Computed values

V$_2$Ir$_3$Ga (P4/mmm) was studied in GGA-PBEsol, where its volume equals 13.6 Å^3/atom. Within PET-OMat-S (machine-learned potential), NbPt$_2$Zn$_3$ (P4/mmm) is found to have a volume of 15.3 Å^3/atom. CaScAu$_2$Pb$_2$ (P$\bar{3}$m1) was studied in GGA-PBEsol (remark: doubtful: it relaxed to a cell whose proportions differ from the given one's by over 8%), where its volume equals 23.3 Å^3/atom. CsRbTe (F$\bar{4}$3m) was studied in LDA, where its volume equals 50.3 Å^3/atom.